Calculated properties

Formula & Symmetry & Method & Result \\
\hline
Mn$_{2}$IrCo$_{2}$PtAl$_{2}$ & Imma & SevenNet-l3i5 (machine-learned potential) & bulk modulus 193 GPa \\
ScHf$_{2}$In$_{3}$ & Cmmm & r2SCAN meta-GGA & volume 22 Å³/atom \\